Computed values

regular Si-O bonding site near the all-amorphous interface of SiO2 on InGaZnO4, 0.1 Å into the amorphous InGaZnO4 from interface 2, total charge 0, reaction: Si-O + H2 → Si-H + H-O; RPBE (remark: one path at one site in one model; an end point may not be fully relaxed; more than one step, with one saddle converged; the path dips below its end; the products have a lower arrangement; not checked against measurements); backward barrier 0.60 eV